Relaxed structures from a DFT study of Mg on Zn's site in Zn4SeS3 (P-43m)

They can include metastable forms and reference structures, such as a clean host or a free molecule. Learned potentials proposed many of the starting structures, and made any amorphous part.

A periodic cell (MgS18Se6Zn23), relaxed in r2SCAN with forces of up to 0.10 eV/Å left:
48
Lattice="-5.4591 -5.4591 5.4591 -5.4591 5.4591 5.4591 -5.4591 0 -10.9182" pbc="T T T"
Zn -6.878 1.405 -6.847
S -8.134 -2.67 -5.521
Se -5.444 0.01 -5.471
S -8.197 2.731 -5.451
Zn -6.836 -1.377 -4.064
Zn -9.515 1.395 -4.059
Mg -9.5 -4.044 -4.048
S -10.974 -2.673 -2.681
S -5.461 -2.726 -2.727
S -8.185 -0.002 -2.729
S -2.735 -0.008 -2.742
S -10.906 2.732 -2.742
S -5.444 2.714 -2.727
Zn -6.838 -4.062 -1.38
Zn -9.522 -1.378 -1.382
Zn -4.056 -1.401 -1.401
Zn -12.297 1.405 -1.42
Zn -6.856 1.396 -1.401
Zn -9.51 4.034 -1.381
S -8.184 -2.724 -0.004
Se -10.923 0.01 0.015
Se -5.457 -0.005 -0.004
S -8.183 2.71 0.013
Zn -9.507 -4.057 1.392
Zn -12.299 -1.423 1.405
Zn -6.86 -1.395 1.399
Zn -9.518 1.4 1.415
Zn -4.058 1.402 1.385
Zn -6.858 4.05 1.404
S -5.464 -2.724 2.728
S -8.19 -0.004 2.732
S -2.726 0.013 2.714
S -5.457 2.715 2.722
S -13.592 -0.059 2.784
Zn -6.873 -4.06 4.041
Zn -4.059 -1.377 4.036
Zn -4.059 4.047 4.045
Zn -9.517 -1.401 4.058
Zn -6.86 1.399 4.059
Se -5.499 5.42 5.416
S -8.186 -2.728 5.454
Se -10.909 -0.011 5.472
Se -5.46 0.001 5.456
S -8.197 2.718 5.457
Zn -6.881 -1.379 6.857
Zn -9.525 1.404 6.867
Zn -6.872 4.047 6.856
S -8.197 0.012 8.194

A periodic cell (MgS18Se6Zn23, charge +2), relaxed in r2SCAN with forces of up to 0.12 eV/Å left:
48
Lattice="-5.4591 -5.4591 5.4591 -5.4591 5.4591 5.4591 -5.4591 0 -10.9182" pbc="T T T"
Zn -6.995 -1.405 -9.376
Zn -6.984 1.204 -6.862
S -8.01 -2.614 -5.592
Se -5.373 0.054 -5.52
S -8.15 2.705 -5.485
Se -10.95 -0.027 -5.402
Se -11.202 -4.927 -4.928
Zn -6.725 -1.332 -4.099
Zn -9.536 1.405 -4.082
Mg -8.997 -4.021 -4.025
S -11.236 -3.294 -3.302
S -8.124 0.039 -2.802
S -10.864 2.784 -2.785
S -13.615 0.001 -2.708
S -2.721 -0.019 -2.69
Zn -12.198 1.425 -1.474
Zn -4.073 -1.392 -1.371
Zn -6.814 1.441 -1.405
Zn -9.473 4.028 -1.381
Zn -9.094 -1.074 -1.105
S -8.125 -2.763 0.014
Se -10.898 -0.015 -0.038
Se -5.509 -0.025 0.001
S -8.163 2.713 0.014
Zn -9.472 -4.072 1.42
Zn -12.228 -1.468 1.374
Zn -9.504 1.415 1.407
Zn -4.19 1.403 1.399
Zn -6.872 4.092 1.389
Zn -6.831 -1.415 1.464
S -10.876 -2.758 2.698
S -8.182 0.02 2.728
S -10.893 2.747 2.715
S -5.494 -2.795 2.781
S -13.455 -0.128 2.825
S -2.946 -0.046 2.767
S -5.526 2.761 2.791
Zn -3.818 3.811 3.818
Zn -9.61 -1.308 3.983
Zn -7.039 -3.948 4.06
Zn -4.173 -1.459 4.114
Zn -12.202 1.407 4.09
Zn -6.885 1.379 4.122
S -8.42 -2.689 5.408
Se -10.89 0.02 5.514
S -8.179 2.761 5.495
Zn -7.039 -1.406 6.697
Zn -9.515 1.419 6.882

A periodic cell (MgS18Se6Zn23, charge -2), relaxed in r2SCAN:
48
Lattice="-5.4591 -5.4591 5.4591 -5.4591 5.4591 5.4591 -5.4591 0 -10.9182" pbc="T T T"
Zn -6.842 -1.363 -9.503
Zn -6.854 1.337 -6.778
S -8.142 -2.736 -5.644
S -8.187 2.765 -5.491
Se -10.892 -5.428 -5.435
Se -10.892 0.006 -5.434
Se -5.559 -0.102 -5.347
Zn -9.515 1.518 -4.061
Zn -4.106 1.307 -4.032
Mg -9.377 -3.94 -3.931
Zn -7.222 -1.749 -3.696
S -11.099 -2.732 -2.713
S -2.695 -0.008 -2.68
S -8.179 0.229 -2.732
S -10.929 2.767 -2.717
Zn -7.327 -3.587 -1.879
Zn -9.128 -1.765 -1.806
Zn -4.004 -1.41 -1.363
Zn -12.232 1.323 -1.415
Zn -6.837 1.497 -1.371
Zn -9.544 4.057 -1.294
Se -10.803 -0.102 -0.107
Se -5.469 -0.013 0.004
S -8.158 2.736 0.073
S -8.21 -2.769 0.195
Zn -12.219 -1.404 1.353
Zn -6.86 -1.416 1.445
Zn -9.499 1.308 1.355
Zn -4.072 1.414 1.385
Zn -6.799 4.133 1.379
S -5.44 -2.726 2.745
S -2.746 0.028 2.71
S -10.71 2.699 2.731
S -5.448 2.748 2.732
S -10.864 -2.725 2.751
S -13.615 -0.193 2.757
S -8.142 0 2.774
Zn -4.048 -1.377 4.027
Zn -6.841 -4.051 4.075
Zn -9.568 -1.321 4.104
Zn -6.837 1.417 4.079
S -8.216 -2.717 5.432
Se -11.002 0.1 5.384
S -8.153 2.725 5.51
Zn -6.915 -1.389 6.841
Zn -9.573 1.36 6.818
S -8.21 0.015 8.158
Zn -9.518 -1.362 9.514

A periodic cell (MgS18Se6Zn23, charge -1, atomic moments summing to 0.4 μB), relaxed in r2SCAN with forces of up to 0.15 eV/Å left:
48
Lattice="-5.4591 -5.4591 5.4591 -5.4591 5.4591 5.4591 -5.4591 0 -10.9182" pbc="T T T"
Zn -6.887 1.371 -6.844
S -8.127 -2.695 -5.587
Se -10.91 -0.002 -5.454
S -8.204 2.722 -5.484
Se -10.865 -5.402 -5.408
Se -5.479 -0.031 -5.437
Zn -9.506 1.433 -4.05
Zn -12.29 4.078 -4.081
Zn -6.906 -1.476 -3.998
Mg -9.349 -3.924 -3.891
S -11.055 -2.687 -2.697
S -8.182 0.047 -2.735
S -2.69 -0.001 -2.711
S -10.938 2.717 -2.741
S -5.414 2.704 -2.718
Zn -7.05 -3.892 -1.584
Zn -9.441 -1.495 -1.479
Zn -4.015 -1.399 -1.39
Zn -12.297 1.348 -1.434
Zn -6.865 1.431 -1.407
Zn -9.537 3.986 -1.364
Se -10.883 -0.046 -0.029
Se -5.458 -0.008 -0.002
S -8.174 2.708 0.039
S -8.199 -2.716 0.099
Zn -9.507 -4.1 1.417
Zn -12.279 -1.474 1.38
Zn -6.857 -1.386 1.439
Zn -9.501 1.36 1.4
Zn -4.07 1.411 1.387
Zn -6.833 4.093 1.371
S -5.453 -2.723 2.738
S -2.732 0.007 2.69
S -10.823 2.737 2.721
S -5.461 2.743 2.724
S -13.61 -0.193 2.764
S -8.177 0.003 2.768
Zn -4.05 -1.376 4.027
Zn -6.832 -4.063 4.081
Zn -9.553 -1.365 4.086
Zn -6.848 1.412 4.071
Zn -4.087 4.078 4.078
S -8.208 -2.727 5.437
Se -10.998 0.086 5.382
S -8.178 2.723 5.483
Zn -6.915 -1.38 6.839
Zn -9.567 1.385 6.832
S -8.236 0.003 8.171

A periodic cell (MgS36Se12Zn47), relaxed in r2SCAN with forces of up to 0.11 eV/Å left:
96
Lattice="5.4591 10.9182 5.4591 5.4591 5.4591 -10.9182 -5.4591 10.9182 -5.4591" pbc="T T T"
S -0.006 13.654 -13.65
Zn 1.402 14.958 -12.3
Se 0.005 10.925 -10.915
S 2.735 13.637 -10.908
Se 0.003 16.383 -10.92
S 2.729 19.106 -10.922
Zn 4.041 9.528 -9.513
Zn 1.408 12.316 -9.512
Zn -1.401 14.98 -9.528
Zn 4.064 14.979 -9.519
Zn 1.405 17.778 -9.513
Zn 4.056 20.442 -9.526
Zn 6.867 23.241 -9.509
S 2.732 5.455 -8.186
S -2.726 10.914 -8.185
S 2.722 10.925 -8.179
S 5.456 13.645 -8.187
S 0.011 13.657 -8.206
S 2.739 16.38 -8.189
S 5.453 19.112 -8.194
S 2.735 21.836 -8.182
S 5.412 8.23 -8.139
Zn 1.389 9.521 -6.86
Zn -1.379 12.323 -6.883
Zn 4.056 12.322 -6.851
Zn 1.398 14.988 -6.865
Zn 6.851 14.978 -6.861
Zn 4.063 17.781 -6.857
Zn 1.393 20.441 -6.862
Zn 6.85 20.439 -6.865
Zn 4.061 23.238 -6.856
Zn 4.035 6.862 -6.84
Zn 6.855 9.541 -6.839
Se 0.001 5.466 -5.454
Se -0.002 10.925 -5.455
S 8.169 13.634 -5.463
S -2.678 13.69 -5.504
S 2.721 13.656 -5.462
Se 0.019 16.397 -5.457
Se 5.463 16.384 -5.455
Se 10.884 16.354 -5.489
S 2.731 19.115 -5.465
S 8.185 19.112 -5.464
S 2.712 8.197 -5.449
Se 5.462 10.938 -5.441
Zn 1.406 6.857 -4.053
Zn -1.383 9.499 -4.059
Zn 4.053 9.528 -4.063
Zn 1.406 12.318 -4.053
Zn -1.378 15.002 -4.062
Zn 4.056 14.982 -4.065
Zn 9.499 14.966 -4.073
Zn 1.419 17.78 -4.055
Zn 6.868 17.779 -4.053
Zn 4.058 20.441 -4.067
Mg -4.047 12.329 -4.049
Zn 6.862 12.321 -4.038
S -0.006 2.736 -2.731
S -2.724 5.46 -2.723
S 2.739 5.468 -2.738
S 0.009 8.177 -2.725
S 5.456 8.197 -2.737
S -2.683 10.87 -2.684
S 2.73 10.919 -2.72
S -0.002 13.648 -2.73
S 5.452 13.655 -2.727
S -2.726 16.377 -2.725
S 2.735 16.377 -2.724
S -0.005 19.095 -2.748
S 5.455 19.109 -2.734
Zn 1.408 4.069 -1.417
Zn -1.391 6.853 -1.391
Zn 4.066 6.863 -1.403
Zn 1.397 9.52 -1.396
Zn -1.375 12.311 -1.376
Zn 4.061 12.32 -1.394
Zn 1.393 14.983 -1.402
Zn 6.85 14.982 -1.4
Zn -1.399 17.779 -1.398
Zn 4.06 17.78 -1.398
Zn 1.382 20.427 -1.418
Se 0.007 5.449 0.006
S 2.729 8.185 -0.005
Se 0.02 10.922 0.021
Se 5.463 10.924 0.007
S 2.724 13.653 -0.005
S 8.184 13.65 -0.003
Se 0.005 16.387 0.005
S 2.725 19.113 -0.005
Zn 1.406 6.858 1.406
Zn 4.055 9.517 1.391
Zn 1.41 12.327 1.41
Zn 6.866 12.321 1.411
Zn 4.054 14.98 1.392
S 2.722 10.911 2.721
Zn 4.04 12.317 4.041

A periodic cell (MgS18Se6Zn23), relaxed in HSE06 with forces of up to 0.15 eV/Å left:
48
Lattice="-5.4591 -5.4591 5.4591 -5.4591 5.4591 5.4591 -5.4591 0 -10.9182" pbc="T T T"
Zn -6.872 1.405 -6.853
S -8.153 -2.687 -5.5
Se -10.917 -0.006 -5.459
Se -5.449 0.011 -5.473
S -8.192 2.731 -5.452
Mg -9.507 -4.05 -4.053
Zn -6.84 -1.38 -4.067
Zn -9.519 1.397 -4.064
S -10.955 -2.689 -2.698
S -5.464 -2.729 -2.727
S -8.189 -0.002 -2.734
S -2.731 -0.005 -2.739
S -10.908 2.731 -2.737
S -5.445 2.714 -2.73
Zn -6.842 -4.066 -1.383
Zn -9.524 -1.38 -1.384
Zn -4.058 -1.4 -1.401
Zn -12.303 1.406 -1.412
Zn -6.856 1.393 -1.401
Zn -9.512 4.042 -1.385
S -8.184 -2.726 -0.006
Se -10.925 0.011 0.012
Se -5.455 -0.003 -0.003
S -8.186 2.711 0.01
Zn -9.509 -4.062 1.389
Zn -12.301 -1.416 1.404
Zn -6.859 -1.394 1.397
Zn -9.521 1.396 1.413
Zn -4.056 1.401 1.386
Zn -6.856 4.053 1.4
S -5.464 -2.723 2.73
S -8.187 -0.002 2.736
S -2.724 0.008 2.713
S -5.456 2.717 2.722
S -13.61 -0.041 2.765
Zn -4.057 -1.381 4.041
Zn -6.864 -4.063 4.05
Zn -9.52 -1.4 4.06
Zn -6.854 1.398 4.065
Zn -4.064 4.051 4.054
Se -5.482 5.436 5.433
S -8.184 -2.727 5.453
Se -10.908 -0.006 5.472
S -8.197 2.721 5.458
Zn -6.875 -1.382 6.86
Zn -9.525 1.402 6.868
Zn -6.863 4.051 6.851
S -8.196 0.009 8.197

A periodic cell (MgS18Se6Zn23, charge +2), relaxed in HSE06 with forces of up to 0.16 eV/Å left:
48
Lattice="-5.4591 -5.4591 5.4591 -5.4591 5.4591 5.4591 -5.4591 0 -10.9182" pbc="T T T"
Zn -7.002 -1.404 -9.369
Zn -6.981 1.206 -6.86
S -8.002 -2.614 -5.597
Se -5.376 0.052 -5.519
S -8.157 2.697 -5.481
Se -11.225 -4.914 -4.91
Zn -6.718 -1.342 -4.099
Zn -9.541 1.394 -4.082
Mg -8.991 -4.027 -4.031
S -11.241 -3.307 -3.319
S -8.116 0.034 -2.808
S -10.864 2.787 -2.791
S -13.62 0.018 -2.713
S -2.726 -0.014 -2.693
Zn -14.737 -1.635 -1.639
Zn -12.192 1.427 -1.48
Zn -4.06 -1.401 -1.369
Zn -6.82 1.44 -1.404
Zn -9.472 4.032 -1.387
Zn -9.094 -1.074 -1.106
S -8.12 -2.761 0.018
Se -10.896 -0.002 -0.03
Se -5.509 -0.033 -0.01
S -8.165 2.721 0.01
Zn -9.477 -4.064 1.419
Zn -12.225 -1.472 1.365
Zn -9.49 1.415 1.41
Zn -4.195 1.398 1.395
Zn -6.876 4.087 1.396
Zn -6.83 -1.41 1.465
S -10.883 -2.756 2.705
S -8.183 0.012 2.736
S -10.885 2.74 2.719
S -5.497 -2.786 2.784
S -13.445 -0.135 2.821
S -2.945 -0.036 2.765
S -5.522 2.759 2.792
Zn -9.6 -1.32 3.993
Zn -7.036 -3.95 4.057
Zn -4.169 -1.455 4.115
Zn -12.208 1.408 4.087
Zn -6.895 1.384 4.116
S -8.401 -2.697 5.422
Se -10.898 0.012 5.509
Se -5.502 -0.023 5.502
S -8.178 2.756 5.506
Zn -7.033 -1.394 6.707
Zn -9.527 1.422 6.88

A periodic cell (MgS18Se6Zn23, charge -2), relaxed in HSE06:
48
Lattice="-5.4591 -5.4591 5.4591 -5.4591 5.4591 5.4591 -5.4591 0 -10.9182" pbc="T T T"
Zn -6.837 -1.364 -9.503
Zn -6.846 1.33 -6.768
S -8.137 -2.731 -5.642
S -8.184 2.763 -5.493
Se -10.885 -5.423 -5.428
Se -10.895 0.008 -5.441
Se -5.571 -0.118 -5.325
Zn -9.523 1.515 -4.067
Zn -4.114 1.306 -4.032
Mg -9.369 -3.935 -3.926
Zn -7.215 -1.753 -3.688
S -11.1 -2.733 -2.711
S -2.691 -0.004 -2.686
S -8.184 0.224 -2.733
S -10.933 2.761 -2.714
Zn -7.308 -3.612 -1.853
Zn -9.132 -1.769 -1.798
Zn -3.999 -1.411 -1.371
Zn -12.223 1.316 -1.402
Zn -6.838 1.501 -1.379
Zn -9.556 4.057 -1.291
Se -10.781 -0.12 -0.116
Se -5.465 -0.008 -0.007
S -8.159 2.743 0.066
S -8.212 -2.766 0.197
Zn -12.218 -1.4 1.347
Zn -9.5 1.31 1.347
Zn -6.857 -1.406 1.439
Zn -4.071 1.414 1.384
Zn -6.798 4.136 1.371
S -10.864 -2.715 2.748
S -5.445 -2.732 2.738
S -2.742 0.028 2.714
S -10.711 2.694 2.732
S -5.45 2.749 2.73
S -13.619 -0.197 2.758
S -8.148 0.003 2.771
Zn -4.054 -1.381 4.024
Zn -6.84 -4.052 4.082
Zn -9.57 -1.317 4.106
Zn -6.841 1.419 4.077
S -8.215 -2.711 5.437
Se -11.022 0.118 5.362
S -8.153 2.728 5.51
Zn -6.912 -1.381 6.846
Zn -9.578 1.36 6.807
S -8.212 0.023 8.164
Zn -9.519 -1.363 9.517

A periodic cell (MgS18Se6Zn23, charge -1, net moment 1 μB), relaxed in HSE06:
48
Lattice="-5.4591 -5.4591 5.4591 -5.4591 5.4591 5.4591 -5.4591 0 -10.9182" pbc="T T T"
Zn -6.832 -1.37 -9.524
Zn -6.874 1.36 -6.834
S -8.129 -2.693 -5.583
Se -10.905 0.002 -5.453
S -8.206 2.718 -5.491
Se -10.868 -5.407 -5.408
Se -5.469 -0.042 -5.427
Zn -6.913 -1.481 -3.987
Zn -9.505 1.431 -4.049
Zn -4.054 1.354 -4.034
Mg -9.339 -3.922 -3.884
S -11.049 -2.692 -2.694
S -2.69 -0.007 -2.705
S -8.179 0.05 -2.729
S -10.94 2.711 -2.737
Zn -7.06 -3.878 -1.598
Zn -9.428 -1.505 -1.483
Zn -4.018 -1.398 -1.382
Zn -12.296 1.344 -1.424
Zn -6.863 1.435 -1.405
Zn -9.538 3.983 -1.359
Se -10.876 -0.056 -0.037
Se -5.471 -0.006 -0.009
S -8.171 2.707 0.046
S -8.202 -2.723 0.105
Zn -12.275 -1.471 1.368
Zn -6.852 -1.393 1.436
Zn -9.511 1.355 1.394
Zn -4.074 1.41 1.382
Zn -6.826 4.099 1.369
S -10.881 -2.75 2.738
S -5.456 -2.738 2.735
S -2.744 0.015 2.705
S -10.818 2.743 2.719
S -5.457 2.745 2.725
S -13.608 -0.198 2.765
S -8.175 0.002 2.757
Zn -4.058 -1.385 4.026
Zn -6.837 -4.063 4.09
Zn -9.563 -1.354 4.078
Zn -6.847 1.411 4.067
S -8.218 -2.713 5.437
Se -11.009 0.089 5.37
S -8.161 2.734 5.483
Zn -6.909 -1.379 6.841
Zn -9.568 1.388 6.813
S -8.232 0.015 8.159
Zn -9.539 -1.37 9.53

A periodic cell (MgS18Se6Zn23, charge +2), relaxed in DD-RSH-CAM with forces of up to 0.27 eV/Å left:
48
Lattice="-5.4591 -5.4591 5.4591 -5.4591 5.4591 5.4591 -5.4591 0 -10.9182" pbc="T T T"
Zn -6.996 -1.395 -9.371
Zn -6.976 1.214 -6.865
S -8.01 -2.626 -5.583
Se -5.371 0.06 -5.525
S -8.156 2.703 -5.482
Se -10.959 -0.024 -5.408
Se -11.198 -4.905 -4.901
Zn -6.715 -1.338 -4.106
Zn -9.538 1.398 -4.086
Mg -8.983 -4.029 -4.033
S -11.214 -3.313 -3.325
S -8.12 0.031 -2.818
S -10.861 2.793 -2.797
S -13.618 0.021 -2.704
S -2.721 -0.021 -2.687
Zn -14.761 -1.609 -1.613
Zn -12.191 1.432 -1.481
Zn -4.064 -1.405 -1.369
Zn -6.823 1.438 -1.412
Zn -9.471 4.035 -1.391
Zn -9.108 -1.088 -1.121
S -8.125 -2.769 0.015
Se -10.905 -0.007 -0.036
Se -5.518 -0.037 -0.012
S -8.168 2.716 0.006
Zn -9.471 -4.07 1.423
Zn -12.229 -1.469 1.365
Zn -9.498 1.41 1.405
Zn -4.208 1.401 1.399
Zn -6.878 4.084 1.392
Zn -6.83 -1.421 1.465
S -10.881 -2.757 2.701
S -8.18 0.012 2.729
S -10.891 2.74 2.716
S -5.494 -2.797 2.786
S -13.456 -0.121 2.809
S -2.95 -0.033 2.766
S -5.53 2.766 2.801
Zn -9.601 -1.316 3.99
Zn -7.031 -3.956 4.066
Zn -4.17 -1.461 4.122
Zn -12.209 1.405 4.087
Zn -6.894 1.379 4.119
S -8.405 -2.698 5.427
Se -10.895 0.013 5.514
S -8.171 2.76 5.505
Zn -7.029 -1.397 6.717
Zn -9.517 1.423 6.88

A periodic cell (MgS18Se6Zn23), relaxed in DD-RSH-CAM:
48
Lattice="-5.4591 -5.4591 5.4591 -5.4591 5.4591 5.4591 -5.4591 0 -10.9182" pbc="T T T"
Zn -6.869 1.402 -6.852
S -8.156 -2.692 -5.496
Se -5.449 0.006 -5.468
S -8.192 2.73 -5.455
Zn -6.843 -1.383 -4.063
Zn -9.518 1.396 -4.062
Mg -9.502 -4.046 -4.048
S -10.951 -2.693 -2.701
S -5.46 -2.727 -2.728
S -8.186 0 -2.73
S -2.731 -0.006 -2.737
S -10.911 2.731 -2.738
S -5.448 2.719 -2.728
Zn -6.844 -4.061 -1.385
Zn -9.521 -1.384 -1.387
Zn -4.058 -1.4 -1.4
Zn -12.304 1.403 -1.41
Zn -6.855 1.396 -1.4
Zn -9.513 4.043 -1.387
S -8.185 -2.725 -0.002
Se -10.921 0.006 0.009
Se -5.457 -0.003 -0.003
S -8.184 2.717 0.008
Zn -9.51 -4.06 1.393
Zn -12.303 -1.415 1.402
Zn -6.858 -1.394 1.398
Zn -9.52 1.399 1.409
Zn -4.059 1.4 1.389
Zn -6.856 4.053 1.401
S -5.462 -2.726 2.728
S -8.189 -0.002 2.732
S -2.726 0.008 2.718
S -5.457 2.719 2.725
S -13.612 -0.036 2.763
Zn -6.866 -4.061 4.049
Zn -4.06 -1.383 4.043
Zn -9.518 -1.4 4.06
Zn -6.857 1.397 4.061
Zn -4.061 4.052 4.052
Se -5.484 5.435 5.431
S -8.186 -2.728 5.455
Se -10.912 -0.007 5.467
Se -5.459 0 5.458
S -8.193 2.722 5.457
Zn -6.872 -1.384 6.857
Zn -9.523 1.402 6.862
Zn -6.865 4.052 6.854
S -8.194 0.009 8.193

A periodic cell (MgS18Se6Zn23, charge -1, net moment 1 μB), relaxed in DD-RSH-CAM:
48
Lattice="-5.4591 -5.4591 5.4591 -5.4591 5.4591 5.4591 -5.4591 0 -10.9182" pbc="T T T"
Zn -6.825 -1.362 -9.527
Zn -6.87 1.356 -6.837
S -8.142 -2.71 -5.574
Se -10.903 0.002 -5.451
S -8.205 2.719 -5.496
Se -10.845 -5.384 -5.385
Se -5.477 -0.05 -5.422
Zn -6.921 -1.49 -3.984
Zn -4.055 1.347 -4.035
Zn -9.505 1.435 -4.049
Mg -9.337 -3.918 -3.882
S -11.04 -2.707 -2.709
S -2.685 -0.007 -2.701
S -8.18 0.053 -2.729
S -10.945 2.712 -2.736
Zn -7.062 -3.879 -1.601
Zn -9.426 -1.513 -1.491
Zn -4.017 -1.398 -1.379
Zn -12.298 1.339 -1.422
Zn -6.863 1.439 -1.405
Zn -9.54 3.985 -1.36
Se -10.87 -0.065 -0.045
Se -5.473 -0.004 -0.011
S -8.174 2.709 0.05
S -8.202 -2.726 0.106
Zn -12.276 -1.468 1.366
Zn -6.85 -1.392 1.436
Zn -9.513 1.348 1.391
Zn -4.075 1.411 1.382
Zn -6.823 4.103 1.366
S -10.878 -2.749 2.735
S -5.456 -2.739 2.737
S -2.744 0.013 2.703
S -10.816 2.74 2.72
S -5.457 2.75 2.727
S -13.622 -0.187 2.751
S -8.174 0.002 2.76
Zn -4.057 -1.388 4.029
Zn -6.829 -4.066 4.098
Zn -9.568 -1.35 4.08
Zn -6.845 1.412 4.069
S -8.219 -2.713 5.435
Se -11.019 0.101 5.36
S -8.158 2.735 5.487
Zn -6.907 -1.382 6.84
Zn -9.571 1.388 6.81
S -8.235 0.014 8.156
Zn -9.543 -1.362 9.537

A periodic cell (MgS18Se6Zn23, charge -2), relaxed in DD-RSH-CAM:
48
Lattice="-5.4591 -5.4591 5.4591 -5.4591 5.4591 5.4591 -5.4591 0 -10.9182" pbc="T T T"
Zn -6.833 -1.354 -9.5
Zn -6.846 1.319 -6.766
S -8.14 -2.752 -5.634
S -8.183 2.765 -5.501
Se -10.872 -5.405 -5.412
Se -10.892 0.007 -5.441
Se -5.585 -0.136 -5.311
Zn -9.525 1.521 -4.07
Zn -4.121 1.291 -4.022
Mg -9.358 -3.925 -3.915
Zn -7.195 -1.739 -3.698
S -11.094 -2.753 -2.716
S -2.684 -0.003 -2.673
S -8.185 0.228 -2.734
S -10.939 2.762 -2.711
Zn -7.28 -3.639 -1.823
Zn -9.146 -1.753 -1.775
Zn -4 -1.414 -1.37
Zn -12.226 1.303 -1.409
Zn -6.838 1.504 -1.379
Zn -9.56 4.053 -1.291
Se -10.77 -0.139 -0.137
Se -5.468 -0.009 -0.008
S -8.158 2.746 0.069
S -8.223 -2.776 0.205
Zn -12.219 -1.404 1.34
Zn -9.494 1.296 1.336
Zn -6.859 -1.408 1.436
Zn -4.074 1.418 1.384
Zn -6.801 4.147 1.366
S -10.863 -2.713 2.747
S -5.445 -2.73 2.738
S -13.632 -0.198 2.743
S -2.749 0.028 2.714
S -10.702 2.685 2.723
S -5.451 2.763 2.726
S -8.14 0.006 2.773
Zn -4.049 -1.388 4.03
Zn -6.836 -4.043 4.092
Zn -9.575 -1.305 4.099
Zn -6.836 1.427 4.077
Se -11.041 0.139 5.341
S -8.227 -2.702 5.435
S -8.145 2.734 5.512
Zn -6.906 -1.387 6.845
Zn -9.584 1.369 6.796
S -8.22 0.022 8.148
Zn -9.521 -1.353 9.521
